NaMn₂PtAs (No. 129)
functional: DFT-r2SCAN
maximum local magnetic moment: 3.95 Bohr magnetons
μ_0M_s: 0.00 T
modulus of the electron spin polarization P(EF): 0.00 %
energetic preference for ferromagnetism over the lowest-lying alternative ordering: -232 meV per magnetic atom

CuRuO₅ (No. 18)
functional: r²SCAN+rVV10
maximum local magnetic moment: 0.64 Bohr magnetons
μ_0M_s: 0.00 T
modulus of the electron spin polarization P(EF): 0.00 %

LuCuO₃ (No. 62)
functional: r²SCAN+U
maximum local magnetic moment: 0.86 Bohr magnetons
μ_0M_s: 0.00 T
energetic preference for ferromagnetism over the lowest-lying alternative ordering: -262.2 meV per magnetic atom

Cu₃NiO₅ (No. 2)
functional: r²SCAN+U
maximum local magnetic moment: 1.57 Bohr magnetons
μ_0M_s: 0.00 T
energetic preference for ferromagnetism over the lowest-lying alternative ordering: -51 meV per magnetic atom